First-principles data

Task: estimate the rSCAN result for HfGeO4 (P2/c).
Answer: theoretical band gap 4.31 eV

In the lab, Sn (I41/amd) at ambient pressure shows a Poisson's ratio of 0.33 (293 K, annealed). In the lab, Sn (tetragonal (white tin), I41/amd) at ambient pressure shows a Young's modulus of 53 GPa. In the lab, Sn (β, I41/amd) at ambient pressure shows a shear modulus of 18 GPa.
Q: What does PBE give for simple cubic Sn (pressure: 1 GPa)?
A: The shear modulus (Hill average) is 12.54 GPa, the Young's modulus (Hill average) is 34.79 GPa, the elastic constant C11 is 119.5 GPa, the elastic constant C12 is 17.30 GPa, the elastic constant C44 is 2.08 GPa and the Poisson's ratio (Hill average) is 0.387.